{"compound": "model 2 of the a-SiO2/a-InGaZnO4 interface with a nearby O vacancy and added H", "system": "d_int = 0.5 Å (in a-SiO2, from interface #2)", "method": "hybrid DFT (HSE06)", "remark": "one site in one model; the passivant doesn't stay bonded at the defect; its depth differs with its charge; this method missed its lab check", "defect level (+3/+1) above EV of a-InGaZnO4 [eV]": 2.22}